Calculated properties

We ran rev-vdW-DF2 on O abstraction from adsorbed cyclo[CH(O)CHCHCHCH] by the Ru(10$\bar{1}$5) surface to form Cp(ads) and O(ads) (remark: this method missed its lab check) and found that its activation energy (E$_{a}$) relative to the adsorbed reactant state is 0.17 eV.
We ran optB88-vdW//rev-vdW-DF2 on the reaction MoCpN(CO)* → MoN(CO)* + (Cp)* on Mo(110) (remark: the same calculation in rev-vdW-DF2 missed its lab check; only an estimate, as no saddle converged) and found that its activation energy (E$_{a}$) relative to the adsorbed reactant state is 1.59 eV.